Calculated properties

r2SCAN+rVV10 run on α-cristobalite SiO2(101) with 4.9 single silanols per nm², band of the O-H stretch of hydrogen-bonded OH bonded to Si (the 3rd highest in wavenumber of 3 such; one mode per cell) at the reacting site after the step O-H* + Si(nPr)(OMe)3 → O-Si(nPr)(OMe)2* + MeOH, 1.6 nm² cell (remark: such values missed their lab check in r2SCAN+rVV10; the product may have lower forms; rough for a hydrogen-bonded group) finished: anharmonic vibrational frequency in the Morse approximation = 3061 cm^-1